According to rev-vdW-DF2, the reaction RuH2* → RuH* + H* on Al/Ru-terminated RuAl(110) (remark: this method puts whole depositions too far uphill) has a ΔE of reaction with adsorbates at infinite separation of -0.21 eV.
According to r²SCAN+rVV10//rev-vdW-DF2, the dissociation SiH2I2* → SiH2I* + I* on the mixed Ni/Si-terminated NiSi(111) surface precovered with 1.9 dmap per nm² (1.54 nm² cell, dmap: 1-dimethylamino-2-propoxide) (remark: not checked against measurements; the layer has a lower arrangement that the search missed) has a ΔE of reaction with adsorbates at infinite separation of -1.44 eV.
According to rev-vdW-DF2 on r²SCAN+rVV10 geometries, the reaction Ge-O + NH3 → Ge-NH2 + H-O of one molecule with one Ge-O bond in GeO2 (amorphous) (at one typical 1.76 Å bond, attacked Ge bonded to O at 1.74, 1.75, 1.76 and 1.77 Å, leaving O bonded to 2 Ge at 126° to the bond) (remark: the same calculation in r2SCAN+rVV10 missed its lab check on reaction energies; a learned potential made the glass; other bonds change too; the attacked bond doesn't fully break) has an energy of the product minus that of the free molecule plus the empty glass of 0.12 eV.
According to rev-vdW-DF2//r²SCAN+rVV10, the ligand transfer F* + TiCl4 → Cl* + TiFCl3, which hands Cl to a top Al atom (originally bonded to 3 O and 3 F; already with 1 Cl in place of as many F) on fluorinated α-Al2O3(0001) with 15.3 F/nm² (cell area 1.37 nm²) (remark: not checked against measurements; a surface atom is also pulled from its site) has an energy change from the separated reactants to the products as adsorbed, desorption not included of 1.42 eV.
According to r²SCAN+rVV10, the reaction P-O + CH3OH → P-OCH3 + H-O of one molecule with one P-O bond in phosphosilicate glass with one P to eight Si (modelled as Si32P4O74) (at one 1.58 Å bond picked for a low transition state, with the attacked P bonded to 4 O, and the leaving O to 1 P and 1 Si at an angle of 137° to the bond) (remark: this method missed its lab check on reaction energies; the glass is a bond-switching model) has an energy of the product minus that of the free molecule plus the empty glass of -0.37 eV.
According to r²SCAN+rVV10//rev-vdW-DF2, O abstraction from HCHO* to give CH2* and O* on Ru(0001) bearing 1.3 PhEt per nm² (1.59 nm² cell, PhEt: ethylbenzene) (remark: not checked against measurements) has a ΔE of reaction with adsorbates at infinite separation of -1.15 eV.
At the ωB97M-V//r²SCAN+rVV10 level, the etch step *AsH2 + *AsH → *As + AsH3(g) (AsH3 forming from AsH2 and a neighbouring AsH; once the site has reacted with 3 HBr) on unpassivated InAs(110) surface (cell area 1.57 nm²) (remark: not checked against measurements; other bonds change too; the initial surface may have a lower form) shows a reaction energy to the separated products, at the best site found of 0.48 eV.
According to rev-vdW-DF2, the reaction BOC(CF3)(CHC(CF3)(O))* → hfac* + B* on Rh(100) (hfac: hexafluoroacetylacetonate) (remark: not checked against measurements) has a ΔE of reaction with adsorbates at infinite separation of 0.15 eV.
According to optB88-vdW//rev-vdW-DF2, SiFI* → SiI* + F* on Si/Ti-terminated Ti5Si3(0001) (remark: not checked against measurements; the program warned about an electronic state) has a ΔE of reaction with adsorbates at infinite separation of -0.73 eV.
At the RPBE//r²SCAN+rVV10 level, the etch step *OH + *OH → *O + H2O(g) (H2O forming from OH and a neighbouring OH; once the site has reacted with 2 HBr) on bare m-ZrO2(001) surface (cell area 1.07 nm²) (remark: not checked against measurements; the initial surface may have a lower form; the surface is metastable, as it has a lower form) shows a ΔE_rxn including desorption of the products of 0.50 eV.
According to rev-vdW-DF2, the reaction Mo(NH2)Cp2* + H* → Mo(NH2)(Cp)* + CpH* on Mo/N-terminated β-Mo2N(001) (remark: this method puts whole depositions too far uphill; an adsorbate's ring lies on the surface, and has nearly left its metal) has a ΔE of reaction with adsorbates at infinite separation of -0.82 eV.
At the rev-vdW-DF2 on r²SCAN+rVV10 geometries level, the reaction Ge-S + NH3 → Ge-NH2 + H-S of one molecule with one Ge-S bond in GeS2 (amorphous) (one scissile bond of 2.14 Å selected for a low-lying transition state, with 3 S around the target Ge and 2 Ge around the leaving S, whose other bond is at 100° to it) (remark: the same calculation in r2SCAN+rVV10 missed its lab check on reaction energies; a learned potential made the glass; the attacked bond doesn't fully break) shows an energy of the product minus that of the free molecule plus the empty glass of -0.53 eV.
At the RPBE//rev-vdW-DF2 level, the reaction H2* → 2 H* on Ir(211) precovered with 9.1 H per nm² (1.09 nm² cell) (remark: not checked against measurements) shows a ΔE of reaction with adsorbates at infinite separation of -0.59 eV.
At the RPBE//rev-vdW-DF2 level, the step Co(CH3CH(CH3)NC(CH3)NC(CH3)CH3)* → Co* + CH3CH(CH3)NC(CH3)NC(CH3)CH3* on the (100) face of CoSi, Co/Si-terminated (remark: this method puts whole depositions too far uphill) shows a ΔE of reaction with adsorbates at infinite separation of 0.60 eV.
According to r²SCAN+rVV10//rev-vdW-DF2, the elementary step CH2N* → CH2* + N* on the Al/Cu-terminated η2-CuAl(001) surface, with cell axes ordered b < c < a (remark: not checked against measurements) has a ΔE of reaction with adsorbates at infinite separation of 0.00 eV.
At the RPBE//rev-vdW-DF2 level, the reaction CHCHCC* → C2H2* + C2* on Co/Si-terminated CoSi2(110) (remark: not checked against measurements) shows a ΔE of reaction with adsorbates at infinite separation of 0.19 eV.
According to rev-vdW-DF2, the reaction tmeda* → CH3N(CH3)CH2CH2* + N(CH3)2* on Al-terminated Ni2Al3(10-11) (tmeda: tetramethylethylenediamine) (remark: not checked against measurements) has a ΔE of reaction with adsorbates at infinite separation of -1.93 eV.
According to HSE06-D3(BJ)//r²SCAN+rVV10 with a CCSD(T) cluster correction, the reaction GeH3(g) + H* → GeH4(g) (abstraction by a radical) at a surface Ge atom on H-covered Ge(110) (1.36 nm² cell) (remark: not checked against measurements) has a reaction energy after desorption of the gaseous product, relative to the separated reactants of -0.57 eV, an E_rxn with the gaseous product still adsorbed, relative to the separated reactants of -0.78 eV and a product desorption energy of 0.21 eV.
According to RPBE//rev-vdW-DF2, the reaction WOF4* + Si(CH3)3* → WOF3* + SiF(CH3)3* on W(110) (remark: this method puts whole depositions too far uphill) has a ΔE of reaction with adsorbates at infinite separation of -0.85 eV.
At the RPBE//rev-vdW-DF2 level, the reaction SiI2OCH(CH3)2* → SiIOCH(CH3)2* + I* on Si/Ti-terminated C54-TiSi2(131) (axes a < b < c) (remark: not checked against measurements) shows a ΔE of reaction with adsorbates at infinite separation of -1.18 eV.
At the RPBE//rev-vdW-DF2 level, the reaction ZrCp2Cl2* + H* → ZrCp2Cl* + HCl* on Si-terminated ZrSi2(021) (axes c < a < b) (remark: this method puts whole depositions too far uphill) shows a ΔE of reaction with adsorbates at infinite separation of 1.33 eV.
At the PBE0-D3(BJ) on r²SCAN+rVV10 geometries level, the reaction Ti-O + NH3 → Ti-NH2 + H-O of one molecule with one Ti-O bond in amorphous TiSi2O6 (at one 1.82 Å bond picked for a low transition state, with the attacked Ti bonded to 4 O, and the leaving O to 2 Ti at an angle of 131° to the bond) (remark: the same calculation in r2SCAN+rVV10 missed its lab check on reaction energies; a learned potential made the glass; other bonds change too; the search is unsure in glasses with a metal) shows an energy of the product minus that of the free molecule plus the empty glass of -0.11 eV.
At the RPBE//rev-vdW-DF2 level, CH3CCHCCH(ads) → CH2CCHCCH(ads) + H(ads) on Al-terminated NiAl(100) (remark: not checked against measurements) shows a ΔE of reaction with adsorbates at infinite separation of 0.13 eV.
According to rev-vdW-DF2, the reaction HfCp2(NH)* + H* → HfCp(NH)* + CpH* on Hf/N-terminated HfN(100) (remark: this method puts whole depositions too far uphill; an adsorbate's ring lies on the surface, and has nearly left its metal) has a ΔE of reaction with adsorbates at infinite separation of 0.40 eV.